Computed values

Compound, Space group, Method, Result
Mg5Pd6Cu, Immm, r2SCAN, unscreened plasma frequency 6.26 eV; RMS Fermi velocity 8.47 ×10⁵ m/s; product of resistivity and mean free path 11.1 ×10⁻¹⁶ Ω m²; lowest free-carrier plasma energy 4.87 eV; max. plasma freq. 6.94 eV; ρλ product along the best axis 9.13 ×10⁻¹⁶ Ω m²
MgAg, Pnma, r2SCAN, DOS at the Fermi level 0.31 per eV per atom